First-principles data

compound  space group  system  method  remark  result
amorphous SiO₂ with a surface OH density of 4.1 nm⁻²  -  band of the bend of CH bonded to two C and Ru (mixed with the C-C stretch of CH bonded to two C and Ru; the highest in wavenumber of 4 such; 2 modes per cell) at the reacting site before the step O-H* + O-Ru(C5H5)* → (O)2Ru* + CpH (earlier: RuCp2 binds at O-H and loses Cp as CpH), 1.5 nm² cell  rev-vdW-DF2  such values missed their lab check in r2SCAN+rVV10; one small patch, and a learned potential made the glass  intensity-weighted mean harmonic frequency 1383 cm-1
reaction Al(CH3CH(CH2)CH3)(Cp)* → Al(Cp)* + CH3CH(CH2)CH3* on Al/Cu-terminated θ-CuAl2(101)  -  -  r²SCAN+rVV10//rev-vdW-DF2  the same calculation in rev-vdW-DF2 missed its lab check  forward activation barrier from the adsorbed reactant 0.73 eV
reaction CuI* + Al* → AlI* + Cu* on Al/Cu-terminated η2-CuAl(001) (axes b < c < a)  -  -  r²SCAN+rVV10//rev-vdW-DF2  this method puts whole depositions too far uphill  ΔrE for separately adsorbed species 0.59 eV
CHCC* dissociation into CHC* and C* on the Al-terminated NiAl(100) surface  -  -  harmonic transition-state theory on RPBE//rev-vdW-DF2  a much lower path may exist  log10 of the forward rate constant in s⁻¹ at 200 °C -9.0; log10 of the forward rate constant in s⁻¹ at 300 °C -5.1; log10 of the forward rate constant in s⁻¹ at 400 °C -2.4; log10 of the backward rate constant in site⁻¹ s⁻¹ at 300 °C and unit coverages -5.3
interstitial H in amorphous In-Ga-Zn oxide (In:Ga:Zn = 1:3:2)  -  -  HSE06  a learned potential made the glass; the activation energy is too high, to judge by measurements  standard deviation over samples of the barrier to long-range migration out of the deepest site, charge state +1 0.14 eV
the gas-phase dissociative ionization e⁻ + SnMe3(NCO) → SnMe2(NCO)⁺ + CH3 + 2 e⁻  -  -  CCSD(T)//ωB97X-D3(BJ)  not checked against measurements  0 K thermochemical threshold energy 9.99 eV
carbon  Fd-3m, #227  substitutional Re impurity, charge +1, spin 1, about Td symmetry, nucleus: C with 4 C at 1.54 Å, 3.57 Å from the atom with the most spin, mean of 6 alike  PBEsol on HSE06 geometries  -  carbon-13 contact hyperfine coupling 0.05 MHz; dipolar ¹³C hyperfine coupling constant T (A∥ = a_iso + 2T) 0.42 MHz; net spin within the atom's Voronoi cell 0.000 electrons
a Si dangling bond (backed by two N and one O) with added OH near the interface of Si2N2O on Si(001)  -  3.4 Å into the amorphous Si2N2O from interface 2  HSE06  one site in one model; shallow levels aren't counted; a lower structure may be missing; the passivant also bonds to other atoms  most stable charge state over the full Si bandgap 0.00 e
the reaction CH3CH2I* → CH3CHI* + H* on Ru(0001) precovered with 4.9 I per nm²  -  1.02 nm² cell  optB88-vdW//rev-vdW-DF2  the same calculation in rev-vdW-DF2 missed its lab check on clean surfaces' barriers; the clean surface's value is doubtful  transition-state destabilisation relative to the clean surface, both energies referenced to the gas (positive = less stable) 1.55 eV
RC for gas-phase oxidative addition of SiH₂Cl₂ at Rh(Me-amd)(CO)₂ (→ RhH(Me-amd)(SiHCl₂)(CO)₂)  -  singlet; Me-amd: N,N'-dimethylacetamidinate  ωB97M-V//ωB97X-D3(BJ)  not checked against measurements  relative enthalpy ΔH at 298 K (isolated reactants taken as zero) -29.6 kJ/mol
Si(111)–SiO₂ interface  -  O atom (bonded to 1 H at 0.99 Å and 2 Si at 1.75 to 1.86 Å; bonded to the added H; 0.9 Å into the amorphous SiO2 from the interface) at interstitial H (charge +1; 1.4 Å into the amorphous SiO2 from the interface) in a stack  HSE06  one small model of the interface  q_O (IAO, ground state) -0.74 e
reactant-side complex (gas-phase protolysis, MoO₂Cl₂ + CH₃SH → MoO₂(CH₃S)Cl + HCl)  -  singlet  ωB97X-D3(BJ)  -  r(H–Cl) for the bond made in the reaction 3.07 Å; Mayer bond order for the hydrogen–chlorine bond established in the course of the reaction 0.00